Calculated properties

Calculations on YLaTaNbO8 in P2, monoclinic with DFT (PBEsol) yield a ΔE_f of -3.3 eV per atom.
Calculations on ordered In0.2Ga0.8As in I-4m2, tetragonal with DFT (r2SCAN) yield a ΔE_f of -0.4 eV per atom.
With PBE+U, we obtain for Co2FeAl3O8 in R-3m, rhombohedral a ΔE_f of -2.6 eV per atom.
With PET-OMAD-S (machine-learned potential), we obtain for MgCd3Zn3Se7 in R3m a ΔE_f of -0.7 eV per atom.
Calculations on PbSnCl6 in R3, rhombohedral with PET-OMat-S+D3(BJ) (machine-learned potential) yield a ΔE_f of -1.3 eV per atom.
Calculations on MoVTi2Se8 in P2/m, monoclinic with rev-vdW-DF2 yield a ΔE_f of -0.8 eV per atom.
Calculations on AlB3N2As2 in P3m1 with DFT (LDA) (remark: doubtful: it includes the strain energy of another functional's geometry) yield a ΔE_f of 0.1 eV per atom.
Calculations on ScN in P-6m2, hexagonal with DFT (PBE) yield a ΔE_f of -1.4 eV per atom. Measurements on ScN (Fm-3m) find a formation enthalpy of -284.5 kJ/mol (single crystal, 298 K).